Simulation summary

crystal; space group; functional; remark; average electron effective mass [m_e]
Nb2MoO8; Cmm2; DFT (PBEsol); -; 1.24
In2Bi2SrBa3S10; Cm; DFT (r2SCAN); -; 0.32
ZnCdMg2Se4; P3m1; DFT (r2SCAN); -; 0.16
PtNaPO4; I4/mcm; DFT (PBEsol); doubtful; 2.05